## Co4Pt in I4/m
r2SCAN meta-GGA results
computed electronic band gap: 0.00 eV

## Cs2SnGe(112) surface in I-4c2
r2SCAN meta-GGA results
remark: may be polar
surface formation energy: 0.22 J m⁻²

## ScHf2VMo2C6 in R-3m
r2SCAN meta-GGA results
G: 173 GPa
tensile modulus: 428 GPa

## Hf3TiN4 in R-3m, spin-orbit: if heavy
Eliashberg theory (on r²SCAN's linear response, with PBEsol's spin-orbit correction) results
T_c (isotropic Migdal–Eliashberg): 11.9 K
anisotropic Eliashberg Tc with the r2SCAN functional (incl. SOC correction, if any): 12.3 K
λ: 0.86
logarithmic average phonon frequency ω_log in r2SCAN, including any spin-orbit correction: 24.8 meV
γ (r2SCAN, with SOC correction if any): 11.29 mJ/(mol K²)
clean-limit λ_L (r2SCAN, SOC-corrected where applicable): 39 nm